Calculated properties

| Compound | Space group | Method | ⟨d$_{NN}$⟩ (Nb site, 6-fold coordination) [Å] |
|---|---|---|---|
| W$_2$NbS$_3$Se$_3$ | Cm | r²SCAN+D3(BJ) | 2.478 |